First-principles data

formula & space group & case & experiment & method & remark & result \\
\hline
CdHg2Zn3O6 & Cm & +1.5% biaxial strain in the (100) plane & - & LDA & - & cell volume per atom 13.9 Å^3/atom \\
ordered Sn$_{0.125}$Ge$_{0.875}$ & P3m1 & - & - & SevenNet-0 (machine-learned potential) & - & cell volume per atom 25.4 Å^3/atom \\
CdI2-type FeBr2 & P-3m1 & - & ordered moment = 4.2 μB (for Fe, 4.2 K) & LDA & - & electronic density of states near the Fermi level (within about 0.2 eV) 1.033 states/eV per atom; ⟨v$_{F}$⟩ 1.074 10⁵ m/s; spin polarization around the Fermi energy -100 %; maximum atom-resolved spin moment 3.439 μ_B \\
InP & - & - & band gap = 1.35 eV (cubic (-43m)) & HSE06+D3(BJ) & - & calculated bandgap energy 1.49 eV \\
ordered GaP$_{0.5}$Sb$_{0.5}$ & R-3m & with the lattice vectors of In$_{2}$PSb & - & PET-OMat-S (machine-learned potential) & without LO-TO splitting & maximum zone-center phonon frequency (no LO-TO splitting) 129 cm⁻¹ \\
N$_{5}$Nb$_{2}$Ta$_{2}$V & C2/m & at p = 9 GPa & - & PBEsol & - & unit cell dimension a 10.07 Å; length of lattice vector b 3.022 Å; unit cell dimension c 7.459 Å; crystal density 11.21 g cm⁻³; mean nearest-neighbour (NN) spacing 2.109 Å; shortest Ta nearest-neighbour distance 2.093 Å \\
Cr3Mn3Pt2 & P-6m2 & - & - & PBE & doubtful: it includes the strain energy of another functional's geometry & heat of formation -0.06 eV atom⁻¹ \\
MnI2 & - & sheet, +2% uniaxial strain along a shortest lattice vector & - & PBEsol & - & magnetic moment 0.00 μB per atom \\
ordered Hf$_{0.5}$Zr$_{0.5}$O$_{2}$ & Pc & - & - & SevenNet-l3i5 (machine-learned potential) & - & cell volume per atom 12.0 Å^3/atom \\
Pb$_{4}$SeSnTe$_{4}$ & R3m & - & - & PET-OMAD-S (machine-learned potential) & - & G$_{H}$ 20.70 GPa; Hill Young's modulus E$_{H}$ 53.10 GPa; VRH Poisson's ratio 0.283; polycrystalline longitudinal elastic wave velocity v$_{l}$ 2.923 km/s; transverse acoustic velocity v$_{T}$ in polycrystalline form 1.609 km/s; Θ$_{D}$ (elastic) 168.3 K \\
CNNbW & Pm & - & - & r²SCAN & - & average distance from the W site to its 4 nearest neighbors 2.099 Å \\
Ga$_{2}$InO$_{6}$Sc & R3 & at p = 3 GPa & - & PBE & - & average electron effective mass 0.30 m_0 \\